DFT results

Crystal; Symmetry; System; Theory; Result
tetragonal MgPbSSe; #123; with the lattice vectors of MgCdSSe; DFT (PBEsol); lowest optical-branch frequency at the BZ center (negative for an imaginary mode) 68.36 cm⁻¹
scheelite LuNbO₄; #88; -; DFT (PBEsol); "lowest optical-branch frequency at the BZ center (negative for an imaginary mode) 99.85 cm⁻¹; orientationally averaged electronic relative permittivity εr,∞ 5.043; zero-frequency electronic refractive index (directional average) 2.246; ne − no -0.079"